Simulation summary

r²SCAN+rVV10 predicts that a Cl atom (in Cl3HOTa; bonded to Ta) of the adsorbed product of the step O-TaCl4* + H2O → O-TaCl3(OH)* + HCl (earlier: TaCl5 binds at O-H and loses Cl as HCl) on OH-terminated amorphous InGaZnO4 (6.9 OH nm⁻²) (coverage 0.86 per nm²) (remark: one small patch, and a learned potential made the glass; the surface is metastable, as it has a lower form; the product may have lower forms) has a Cl–Ta bond length of 2.33 Å and a height above the topmost non-hydrogen atom of the adsorbate-free surface of 1.8 Å.
r²SCAN ΔSCF on r²SCAN+rVV10 geometries predicts that a C atom (in C4H13AlN; bonded to 3 H and C) of reacted AlH3(NEtMe2) (split into C4H13AlN (on Cu) and H (on Cu)) on bare Cu(111) (coverage 1.14 per nm²) (remark: not checked against measurements; other products may be lower; the hole is probably overscreened in this small cell) has a core-level C 1s binding-energy shift (relative to C bonded to 3 H and C in gaseous AlH3(NEtMe2), after adding the adsorbate-free surface's work function) of -0.68 eV and a final-state (screening) part of the C 1s shift (relative to C bonded to 3 H and C in gaseous AlH3(NEtMe2), after adding the adsorbate-free surface's work function) of -1.81 eV.